First-principles data

We ran r2SCAN meta-GGA on BiCuF6 (space group P-1) and found that its ρ is 6.48 g/cc and its energy of cohesion is 3.52 eV per atom.
We ran r2SCAN+rVV10 on InAlTe3 (space group Cc) and found that its cell volume per atom is 34 Å³/atom.